bare Rh(111), Ge atom (in GeH; bonded to H, and to 3 Rh of the surface) of reacted GeH4 (split into GeH (on Rh) and 3 × H (on Rh)), coverage 1.01 per nm² by r²SCAN+rVV10 (remark: other products may be lower) → Ge-H bond distance 1.53 Å, distance from Ge to the nearest surface Rh atom 2.36 Å, distance from Ge to the farthest surface Rh atom bonded to it 2.37 Å, height relative to the topmost heavy atom of the surface before adsorption 1.8 Å
amorphous Si3N4 with 4.3 NH2 and 4.3 NH per nm², (cyclopentadienyl)trimethoxohafnium adsorbed on a full inhibitor layer of acetic acid (bound by AcOH + NH2* → C2H3O2* + NH3; 4.3 per nm²), 1.16 nm² cell by rev-vdW-DF2//r²SCAN+rVV10 (remark: not checked against measurements; one patch of a glass that a learned potential made; the slab has a lower form) → molecular adsorption energy (negative if bound) -0.60 eV
low-density a-InGaZnO$_{4}$ (ρ = 4.75 g/cm³), O atom (bonded to 1 Ga and 2 Zn; 2.66 Å from the defect) at an O vacancy (charge +2; the missing O was bonded to 1 In and 3 Zn; nearest metals In at 2.0 Å, Zn at 2.0 Å, Zn at 2.3 Å, Zn at 3.1 Å and Zn at 3.2 Å) by r²SCAN (remark: such values missed their lab check; a learned potential made the glass) → nuclear quadrupole coupling constant C_Q of ¹⁷O 5.81 MHz, electric field gradient asymmetry parameter 0.44
wurtzite Ga$_{0.75}$Sc$_{0.25}$N doped with 2.08% In on the cation sites, zero stress, one Ga$_{35}$Sc$_{12}$InN$_{48}$ SQS supercell, coherent switching path through the planar layered-hexagonal structure by r²SCAN+rVV10 (remark: not checked against measurements) → polarization switching barrier 268.0 meV per formula unit, energy of the polarization-reversed state with respect to the starting state, for a fixed dopant arrangement 3.9 meV per formula unit, spontaneous polarisation along c, taken as half the switched charge 121.2 μC/cm²